Calculated properties

compound; space group; method; remark; result
tetragonal Al5P2As2Sb; I-4m2; r²SCAN; -; bulk modulus 77 GPa
GeSi3; P2/m; PET-OMat-S (machine-learned potential); -; mean atomic volume 21.1 A^3/atom
tetragonal ZrTiClF5; I4mm; SevenNet-l3i5 (machine-learned potential); "not the ground state; doubtful: the cell and its end members may not have kept one structure"; mixing enthalpy with respect to Fm-3m ZrTiF6 and Fm-3m ZrTiCl6 12.18 meV atom⁻¹
hexagonal Ti2BP; P63/mmc; PBEsol; without LO-TO splitting; highest phonon wavenumber at q = 0 (without LO–TO splitting) 588 cm-1